Simulation summary

trigonal Al3ScO6 (space group P-3m1), -1% biaxial strain in the (0001) plane by DFT-PBEsol → strain perpendicular to the (0001) plane 0.741 %